crystal	space group	system	functional	remark	result
InGa3Se3S	P3m1	I substituting for Se (site 1 of 3), 1 in 12	LAK	doubtful: the moment doesn't fit the electron count, so bands are partly filled on this k-mesh	total magnetic moment per cell 0.778 Bohr magnetons; largest atomic spin magnetic moment 0.054 Bohr magnetons
Ge3S5Se	-	isolated sheet	revPBE	doubtful	ionization potential (IP) 6.17 eV
AuAg	P-6m2	(11-20) surface, 7.2 Å film	PBEsol	doubtful	N(E) within ~0.2 eV of EF 0.346 states/eV per atom
ZrSeTe	P3m1, trigonal	-	PBE+D3(BJ)	-	lattice parameter a 3.801 Å; unit-cell parameter c 6.347 Å; mass density 6.228 g/cc; mean distance to the closest neighbouring atom 2.749 Å; average spacing between neighboring layers 6.347 Å
FeCoNi	P3m1	(11-20) surface, 4.9 Å film	PET-OMat-S (machine-learned potential)	-	surface energy γ 2.36 J/m2
ordered Sn0.25Si1.25Ge0.5C	P3m1, trigonal	-	PBE	-	N(E) within ~0.4 eV of EF 0.167 states/eV per atom
rock-salt HfC	Fm-3m	B substituting for C, 1 in 16	PBE	doubtful: it includes the strain energy of another functional's geometry	ΔE_sub 1.27 eV
(100) ordered Mo0.5W0.5Si2 surface	Cmmm, orthorhombic	9.0 Å thick film	r²SCAN	doubtful: it includes the strain energy of another functional's geometry	surface energy γ 2.33 J/m2